Q³ α-cristobalite SiO2(101) surface (4.9 SiOH nm⁻²), band of the umbrella of SiH3 bonded to O (one mode per cell) at the reacting site before the step O-SiH3* + H2O → O-SiH2(OH)* + H2 (earlier: SiH3(NiPr2) binds at O-H and loses NiPr2 as HNiPr2), computational cell 1.6 nm² in area | r2SCAN+rVV10 (remark: not checked against measurements) | I_IR per cell (E ⊥ surface) 190 km/mol
CCHCHCCHC adsorbed on Ni(111) | rev-vdW-DF2 | net Bader charge of the adsorbate -1.02 e | adsorbate-induced work function change, one adsorbate per 0.85 nm² -0.82 eV | top harmonic vibrational frequency of the adsorbed species 3049 cm⁻¹